1. diamond (C), hydrogen-germanium pair (H(i)–Ge(C)), charge +1, C1 symmetry, local vibrational mode: the highest of 2, an asymmetric C-H-C stretch: PBEsol at r2SCAN's lattice (remark: rough, as the stretch pulls hard on its neighbours) harmonic frequency calculated in the 96-atom host supercell with one k-point 2837 1/cm
2. hydroxylated α-cristobalite SiO2(101) (single silanols, 4.9 OH/nm²), band of the O-H stretch of OH bonded to Si (one mode per cell) at the reacting site after the step O-HfCl3* + tBuOH → O-HfCl2(OtBu)* + HCl (earlier: HfCl4 binds at O-H and loses Cl as HCl), computational cell 1.6 nm² in area: r2SCAN+rVV10 (remark: the product may have lower forms) mean bond distance of the stretching bonds 0.962 Å, Cartesian spring constant between the bonded atoms along the internuclear axis 50.0 eV/Å²